First-principles data

According to PBE0-D3(BJ)/SMD//B3LYP-D4, the aqueous cleavage of the Si-C bond of Si(OSiH3)3-CH3 (a cluster model of a low-k organosilicate) by water (helped by NH3) (3 further explicit waters, etchant at 1 mol/L, associative path) (remark: this method missed its lab check) has a Gibbs energy barrier at 25 °C (largest rise from the reactants or any minimum reached first) of 166.7 kJ/mol and a log10 of the Eyring rate per bond in s⁻¹ (25 °C, 1 mol/L of etchant) of -16.4. According to r2SCAN-D4/SMD//B3LYP-D4, the aqueous cleavage of the Ge-Ge bond of GeH2(GeH3)-GeH3 (a cluster model of germanium) by HF with H3O⁺ (3 further explicit waters, etchant at 1 mol/L, its parts already together, an alternative to the lowest path found, dissociative path) (remark: this method missed its lab check; rough, as a constrained structure stands in for a saddle; ωB97M-V's barriers for Ge and SiGe are far above those from measured etch rates) has a Gibbs energy barrier at 25 °C (largest rise from the reactants or any minimum reached first) of 172.0 kJ/mol.